DFT results

With rev-vdW-DF2, we obtain for Pb2Si4C3Ge3 [P3m1] a mean atomic volume of 18 Å^3/atom.